First-principles data

PtSn₄S₈Se₂ (Cm), sheet, 1 ML by r2SCAN+D3(BJ)-ATM -> calculated band gap 1.56 eV
TaHfC₂ (P4/nmm), (100) facet, 6.4 Å slab by HSE06 -> calculated band gap 0.00 eV
Ge₃C (R3̄m), (112̄0) facet, 9.1 Å slab by HSE06 -> calculated band gap 0.00 eV
In₃Zr (I4/mmm), (100) facet, 10.6 Å slab by PBEsol -> calculated band gap 0.00 eV
gray As (R-3m), sheet, 4 layers by HSEsol -> calculated band gap 0.00 eV; vs experimental value: bulk As (amorphous): band gap 1.18 eV (300 K)
ScKSe₂ (R3̄m), (112̄0) facet, 7.9 Å slab by HISS -> calculated band gap 3.20 eV
HgBr2 (P-3m1), sheet, 4 layers by rev-vdW-DF2 -> calculated band gap 1.52 eV; vs experimental value: bulk HgBr2 (Cmc21): band gap 3.5 eV (end member of Hg(Br,I)2 series)
B₄PN₃ (Imm2) by HSE06 -> calculated band gap 2.26 eV
HfPtCuIn (F-43m), (110) surface, 9.1 Å film by HSEsol+SOC -> calculated band gap 0.00 eV
PbTa₈ (I4/mmm) by HSE06 -> calculated band gap 0.00 eV
Ca₂CdAsBi (Cmc2₁) by GW (G0W0 from PBEsol) -> calculated band gap 0.64 eV
Au₂Ca₄Sr (P2₁/m), (100) facet, 7.6 Å slab by HSE06 -> calculated band gap 0.00 eV
BaNaBO₃ (C2/m) by QSGW -> calculated band gap 7.54 eV
Ti₂Hf₄Si₃Ge (Amm2) by HISS -> calculated band gap 0.00 eV
AcSrO₂I (I4mm) by PBEsol -> calculated band gap 3.06 eV
AgNi₂Zr₂ (P4/mbm) by PBEsol -> calculated band gap 0.00 eV
Au4SiGeO6 (P1) by HSE06 -> calculated band gap 1.97 eV
Sr₂GeO₄ (Fddd) by OFR2 -> calculated band gap 3.58 eV
Ra2CaSeO6 (Fm-3m) by HSE06 -> calculated band gap 3.85 eV
Mo₈W₂Ta (C2/m) by HSE12s -> calculated band gap 0.00 eV
GaHfSc₂, (110) film, thickness: approx. 9 Å, indexing: ordered cell by PBEsol -> calculated band gap 0.00 eV
ScLaP₂ (R3̄m) by HSE06 -> calculated band gap 0.00 eV
Y4Ag4SeS3Te4 (Pm) by PBEsol -> calculated band gap 1.42 eV
Sr4Mg3Al (P4/mmm), (110) surface, 8.6 Å film by HSE06 -> calculated band gap 0.00 eV
Zn₂SrSb₂O₈ (P3̄) by HSE06 -> calculated band gap 3.56 eV
W₃HfC₄ (C2/m), (010) facet, 7.8 Å slab by HSE06 -> calculated band gap 0.00 eV
NiSe₂ (I4₁/amd), (001) facet, 9.7 Å slab by HISS -> calculated band gap 0.00 eV
Cd₄MgS₃Se₂ (R3m) by HSE06 -> calculated band gap 1.74 eV
In₂Pd₈La (P1̄), (010) facet, 6.2 Å slab by r2SCAN -> calculated band gap 0.00 eV
Nb₂Ti₂C₃ (C2/m), (001) facet, 5.3 Å slab by HSE06 -> calculated band gap 0.00 eV
SnGe₃Se₄S₄ (P1) by B3PW91 -> calculated band gap 2.79 eV
Al₂MgBa₂As₄ (C2/m), (010) facet, 4.0 Å slab by HSE12 -> calculated band gap 2.07 eV